Computed values

Task: estimate the r²SCAN result for Ge5TeSe4 (Cm).
Answer: density 5.40 g/cm³ and cohesive energy 3.31 eV/atom